* Hf2PtS2Se4 (Cm): DFT (LDA) computed band gap 0.7 eV
* Cu2ZrO3 (P21/m): r²SCAN+D3(BJ) density 5.963 g/cm³, mean distance to the nearest neighbour 1.890 Å, lattice constant a 6.123 Å, lattice constant b 3.239 Å, lattice constant c 7.624 Å, β of the conventional cell 101.2 °
* Hf3Pd (Pm-3n): SCAN+rVV10 volume 19 Å³ per atom
* SbAl7As8 (Pmm2): DFT-HSE06 (remark: doubtful: it includes the strain energy of another functional's geometry) energy of formation -0.4 eV per atom